Calculated properties

At the r²SCAN level, Ba2Mg2SeS3 (Pmm2) (+2% uniaxial strain along [001], other dimensions held) (remark: without LO-TO splitting) shows a highest zone-center phonon frequency of 334 cm⁻¹.

According to r²SCAN, Ga3AlPN3 (Pm) (remark: without LO-TO splitting) has a highest zone-center phonon frequency of 641 cm⁻¹.

At the MACE-MPA-0 (machine-learned potential) level, ZrCu$_4$Sn (F$\bar{4}$3m, #216) (remark: without LO-TO splitting) shows a highest zone-center phonon frequency of 265 cm⁻¹.

According to GGA-PBEsol, Ga$_6$N$_5$As (P31m, #157) (remark: without LO-TO splitting) has a highest zone-center phonon frequency of 641 cm⁻¹.

According to SG4, SrCaPtCu (F-43m) (remark: without LO-TO splitting) has a highest zone-center phonon frequency of 186 cm⁻¹.

At the BEEF-vdW level, Y3InN (Pm-3m) (+0.75% biaxial strain in the (001) plane) (remark: without LO-TO splitting) shows a highest zone-center phonon frequency of 396 cm⁻¹.

At the GGA-PBEsol level, Rb2NbSeCl5 (I4mm) (at 4 GPa) (remark: without LO-TO splitting) shows a highest zone-center phonon frequency of 356 cm⁻¹.

According to GGA-PBEsol, Bi$_2$O$_2$Se (I4/mmm, #139) (under +1.5% shear between [001] and [110]) (remark: without LO-TO splitting) has a highest zone-center phonon frequency of 432 cm⁻¹.

According to r²SCAN, Ba$_4$Y$_3$LuO$_{10}$ (Cm, #8) ((010) biaxial strain, ε = -1%) (remark: without LO-TO splitting) has a highest zone-center phonon frequency of 671 cm⁻¹.

At the HSE06+D3(BJ) level, ReMoS$_4$ (Amm2, #38) (remark: without LO-TO splitting) shows a highest zone-center phonon frequency of 441 cm⁻¹.

According to HSE, NiAlCu$_2$ (I$\bar{4}$m2, #119) (remark: without LO-TO splitting) has a highest zone-center phonon frequency of 297 cm⁻¹.

At the r²SCAN level, TlPN$_2$ (Fd$\bar{3}$m, #227) (keeping the CsPN$_2$ lattice) (remark: without LO-TO splitting) shows a highest zone-center phonon frequency of 1175 cm⁻¹.

At the r²SCAN level, Al$_3$PBi$_2$ (P3m1, #156) (remark: without LO-TO splitting) shows a highest zone-center phonon frequency of 412 cm⁻¹.

According to HSE, Cd$_3$HgS$_2$Se$_2$ (R3m, #160) (under +2.25% shear between [0001] and [11$\bar{2}$0]) (remark: without LO-TO splitting) has a highest zone-center phonon frequency of 283 cm⁻¹.

According to GGA-PBEsol, MnAu$_2$Ga (Fm$\bar{3}$m, #225) (remark: without LO-TO splitting) has a highest zone-center phonon frequency of 172 cm⁻¹.

According to GGA-PBEsol, Al$_2$CTe (I$\bar{4}$2d, #122) (remark: without LO-TO splitting) has a highest zone-center phonon frequency of 722 cm⁻¹.

According to GGA-PBEsol, Mg$_2$PtZn$_3$ (R$\bar{3}$m, #166) (remark: without LO-TO splitting) has a highest zone-center phonon frequency of 299 cm⁻¹.

According to SevenNet-l3i5+D3(BJ) (machine-learned potential), Mg2LaTaO6 (R-3) (remark: without LO-TO splitting) has a highest zone-center phonon frequency of 753 cm⁻¹.

According to GGA-PBEsol, HfMoSi (Fmmm, #69) (remark: without LO-TO splitting) has a highest zone-center phonon frequency of 432 cm⁻¹.

At the GGA-PBEsol level, In$_4$Al$_2$PSb$_5$ (P3m1, #156) ((0001) biaxial strain, ε = -1.5%) (remark: without LO-TO splitting) shows a highest zone-center phonon frequency of 326 cm⁻¹.

According to HSE, FeIn (P6/mmm, #191) (remark: without LO-TO splitting) has a highest zone-center phonon frequency of 265 cm⁻¹.

According to GGA-PBEsol, Ta$_4$ZrRh (P4/mmm, #123) (remark: without LO-TO splitting) has a highest zone-center phonon frequency of 200 cm⁻¹.

According to HSE, Sr2MgAl (P4mm) (remark: without LO-TO splitting) has a highest zone-center phonon frequency of 208 cm⁻¹.

According to r²SCAN, CsRbCaH$_4$ (I4mm, #107) (under +3% shear between [100] and [001]) (remark: without LO-TO splitting) has a highest zone-center phonon frequency of 1095 cm⁻¹.

At the r²SCAN level, NbCuZn (P$\bar{6}$m2, #187) (keeping the NbIrZn lattice) (remark: without LO-TO splitting) shows a highest zone-center phonon frequency of 226 cm⁻¹.

At the r²SCAN level, CdPbTeO$_6$ (P312, #149) (remark: without LO-TO splitting) shows a highest zone-center phonon frequency of 669 cm⁻¹.

At the GGA-PBEsol level, Hg$_4$Cu$_4$As$_3$P (I4mm, #107) (remark: without LO-TO splitting) shows a highest zone-center phonon frequency of 291 cm⁻¹.

According to PET-OMat-S (machine-learned potential), Nb3Rh (Fm-3m) (remark: without LO-TO splitting) has a highest zone-center phonon frequency of 215 cm⁻¹.

At the GGA-PBEsol level, ScGaAlN$_3$ (P6$_3$mc, #186) (remark: without LO-TO splitting) shows a highest zone-center phonon frequency of 764 cm⁻¹.

According to r²SCAN, Ca$_2$ZnO$_3$ (C2/m, #12) (remark: without LO-TO splitting) has a highest zone-center phonon frequency of 518 cm⁻¹.

At the HSE level, HfAg$_2$ (P4/nmm, #129) (remark: without LO-TO splitting) shows a highest zone-center phonon frequency of 165 cm⁻¹.

At the GGA-PBEsol level, In$_3$AlP$_2$As$_2$ (Cmm2, #35) (remark: without LO-TO splitting) shows a highest zone-center phonon frequency of 385 cm⁻¹.